DFT results

Experimentally, the interface of SrHfO3 with Ge has a valence band offset of 3.27 eV (Ge's edge is the higher). r2SCAN+rVV10 with HSE06 band edges gives Pnma SrHfO3(001) on Fd-3m Ge(110), fit 2 a VBO (SrHfO$_3$ relative to Ge) of -4.38 eV and a CBO (SrHfO$_3$ relative to Ge) of 0.694 eV. r2SCAN+rVV10 with HSE06 band edges predicts that the SiO$_2$(101) [I$\bar{4}$2d]/tetragonal SnO$_2$(101) heterointerface, coincidence cell 2 has a VBO (SiO$_2$ relative to SnO$_2$) of -0.685 eV and a CBO (SiO$_2$ relative to SnO$_2$) of 4.29 eV. r2SCAN+rVV10 with HSE06 band edges gives P4/nmm ThOSe(001) on P-4m2 InGaP2(001) [zincblende (100)] a VBO (ThOSe relative to InGaP$_2$) of -0.915 eV and a CBO (ThOSe relative to InGaP$_2$) of -1.38 eV. r2SCAN+rVV10 with HSE06 band edges predicts that the cubic InP(110)/α-CdP$_2$(100) heterointerface has a VBO (InP relative to CdP$_2$) of -0.0456 eV and a CBO (InP relative to CdP$_2$) of -0.781 eV. r2SCAN+rVV10 with HSE06 band edges gives the hexagonal MoTe$_2$(0001)/cubic BeS(111)B heterointerface a VBO (MoTe$_2$ relative to BeS) of 0.826 eV and a CBO (MoTe$_2$ relative to BeS) of -2.04 eV. r2SCAN+rVV10 with HSE06 band edges predicts that the cubic BP(110)/rhombohedral B$_6$As(10$\bar{1}$1) heterointerface has a VBO (BP relative to B$_6$As) of 1.52 eV and a CBO (BP relative to B$_6$As) of 0.0809 eV. r2SCAN+rVV10 with HSE06 band edges predicts that C2/m BiS2(110) on Pnma GeS(100) has a VBO (BiS$_2$ relative to GeS) of -0.312 eV and a CBO (BiS$_2$ relative to GeS) of -0.575 eV. r2SCAN+rVV10 with HSE06 band edges predicts that the hexagonal GaN(0001)B/orthorhombic SrH$_2$(001) heterointerface, coincidence cell 2 has a VBO (GaN relative to SrH$_2$) of 1.99 eV and a CBO (GaN relative to SrH$_2$) of 0.975 eV. r2SCAN+rVV10 with HSE06 band edges gives Fm-3m BaF2(111) on P63/mmc Li3P(10-10) a VBO (BaF$_2$ relative to Li$_3$P) of -5.79 eV and a CBO (BaF$_2$ relative to Li$_3$P) of 1.76 eV. In the lab, the interface of SrTiO3 with BaTiO3 shows a valence band offset of 0 eV (in size). r2SCAN+rVV10 with HSE06 band edges gives the cubic SrTiO$_3$(100)/tetragonal BaTiO$_3$(100) heterointerface a VBO (SrTiO$_3$ relative to BaTiO$_3$) of -0.000972 eV and a CBO (SrTiO$_3$ relative to BaTiO$_3$) of 0.0502 eV. r2SCAN+rVV10 with HSE06 band edges predicts that P63/mmc WSe2(0001) on P63/mmc AgCoO2(0001) has a VBO (WSe$_2$ relative to AgCoO$_2$) of 0.169 eV and a CBO (WSe$_2$ relative to AgCoO$_2$) of -1.21 eV. r2SCAN+rVV10 with HSE06 band edges predicts that the cubic InSb(110)/orthorhombic Ca$_3$SiO(001) heterointerface has a VBO (InSb relative to Ca$_3$SiO) of -0.537 eV and a CBO (InSb relative to Ca$_3$SiO) of -1.00 eV. r2SCAN+rVV10 with HSE06 band edges gives the α-SnWO$_4$(010)/orthorhombic Tl$_2$BeF$_4$(100) heterointerface a VBO (SnWO$_4$ relative to Tl$_2$BeF$_4$) of 1.38 eV and a CBO (SnWO$_4$ relative to Tl$_2$BeF$_4$) of -1.91 eV. r2SCAN+rVV10 with HSE06 band edges predicts that the cubic magnesium stannide (110)/tetragonal copper zinc germanium sulfide (110) heterojunction has a VBO (Mg$_2$Sn relative to Cu$_2$ZnGeS$_4$) of 1.28 eV and a CBO (Mg$_2$Sn relative to Cu$_2$ZnGeS$_4$) of -0.340 eV. r2SCAN+rVV10 with HSE06 band edges gives the cubic CaS(100)/PbFCl-type LaSF(101) heterointerface, coincidence cell 3 a VBO (CaS relative to LaSF) of 0.363 eV and a CBO (CaS relative to LaSF) of 1.41 eV. r2SCAN+rVV10 with HSE06 band edges predicts that R-3m RbSmO2(0001) on I41/amd TaBO4(100) (remark: 4f levels left out) has a VBO (RbSmO$_2$ relative to TaBO$_4$) of 4.02 eV and a CBO (RbSmO$_2$ relative to TaBO$_4$) of 3.61 eV. r2SCAN+rVV10 with HSE06 band edges gives the half-Heusler TaRuSb(110)/cubic InP(110) heterointerface a VBO (TaRuSb relative to InP) of 1.12 eV and a CBO (TaRuSb relative to InP) of 0.983 eV. r2SCAN+rVV10 with HSE06 band edges gives the P-AuBr(001)/hexagonal WSe$_2$(0001) heterointerface a VBO (AuBr relative to WSe$_2$) of -0.741 eV and a CBO (AuBr relative to WSe$_2$) of 0.347 eV. r2SCAN+rVV10 with HSE06 band edges predicts that the tetragonal PrOBr(001)/tetragonal SnO(001) heterointerface (remark: 4f levels left out) has a VBO (PrOBr relative to SnO) of -3.59 eV and a CBO (PrOBr relative to SnO) of 1.55 eV. r2SCAN+rVV10 with HSE06 band edges gives the cubic Y$_3$Al$_5$O$_{12}$(110)/tetragonal InGaAs$_2$(112) [zincblende (110)] heterointerface a VBO (Y$_3$Al$_5$O$_{12}$ relative to InGaAs$_2$) of -3.33 eV and a CBO (Y$_3$Al$_5$O$_{12}$ relative to InGaAs$_2$) of 2.36 eV. r2SCAN+rVV10 with HSE06 band edges gives the tetragonal Ba$_3$In$_2$O$_6$(001)/orthorhombic BaTiO$_3$(010) heterointerface, coincidence cell 2 a VBO (Ba$_3$In$_2$O$_6$ relative to BaTiO$_3$) of 1.59 eV and a CBO (Ba$_3$In$_2$O$_6$ relative to BaTiO$_3$) of 0.188 eV. r2SCAN+rVV10 with HSE06 band edges predicts that the half-Heusler LiAlSi(110)/cuprite Cu$_2$O(110) heterointerface has a VBO (LiAlSi relative to Cu$_2$O) of 0.750 eV and a CBO (LiAlSi relative to Cu$_2$O) of -0.739 eV. r2SCAN+rVV10 with HSE06 band edges predicts that Fm-3m RbBr(110) on F-43m TaRuSb(110) has a VBO (RbBr relative to TaRuSb) of -3.70 eV and a CBO (RbBr relative to TaRuSb) of 0.417 eV. r2SCAN+rVV10 with HSE06 band edges gives the hexagonal SrCuAs(11$\bar{2}$0)/trigonal BaMg$_2$Bi$_2$(0001) heterointerface, coincidence cell 2 a VBO (SrCuAs relative to BaMg$_2$Bi$_2$) of 0.0861 eV and a CBO (SrCuAs relative to BaMg$_2$Bi$_2$) of 0.0403 eV.